{"formula": "InGaZnO4 (amorphous, quench rate = 270 K/ps)", "case": "O atom (neighbours Zn at 1.96 Å (which has 4 O), Zn at 1.98 Å (5 O), In at 2.08 Å (4 O), Zn at 2.13 Å (4 O); 3.28 Å from the defect) at an O vacancy (charge +1; the missing O was bonded to 2 In and 1 Ga; nearest metals In at 1.1 Å, In at 2.4 Å, Ga at 2.9 Å, Ga at 3.3 Å and Zn at 3.7 Å)", "xc": "LAK on r2SCAN geometries", "remark": "a learned potential made the glass; the structure isn't a minimum in HSE06; this form is never the stable one in HSE06", "atomic s spin population ρs in the PAW sphere [electrons]": 0.006, "np↑ − np↓ within the atomic PAW sphere [electrons]": 0.071}
{"formula": "non-crystalline Ga-Zn oxide of metal composition Ga:Zn = 1:5", "case": "Zn atom (neighbours O at 1.94, 1.94 and 1.96 Å; nearest metal Zn at 2.94 Å; 2.03 Å from the defect) at an O vacancy (charge +1; the missing O was bonded to 4 Zn; nearest metals Zn at 1.5 Å, Zn at 2.0 Å, Zn at 2.0 Å, Zn at 2.9 Å and Zn at 3.5 Å)", "xc": "LAK on r2SCAN geometries", "remark": "a learned potential made the glass; this form is never the stable one in HSE06", "atomic s spin population ρs in the PAW sphere [electrons]": 0.019, "np↑ − np↓ within the atomic PAW sphere [electrons]": 0.028, "d-projected spin population within the atomic PAW sphere [electrons]": 0.010}
{"formula": "amorphous In-Ga-Zn-O (In:Ga:Zn = 3:1:1)", "case": "In atom (neighbours O at 2.11, 2.12, 2.15, 2.18 and 2.24 Å; nearest metal Ga at 3.00 Å; 2.11 Å from the defect) at an O vacancy (charge +1; the missing O was bonded to 3 In; nearest metals In at 2.0 Å, In at 2.1 Å, In at 2.3 Å, In at 3.3 Å and Ga at 3.6 Å)", "xc": "LAK on r2SCAN geometries", "remark": "a learned potential made the glass; it may ionize in a larger cell; this form is never the stable one in HSE06", "atomic s spin population ρs in the PAW sphere [electrons]": 0.038, "np↑ − np↓ within the atomic PAW sphere [electrons]": 0.031, "d-projected spin population within the atomic PAW sphere [electrons]": 0.009}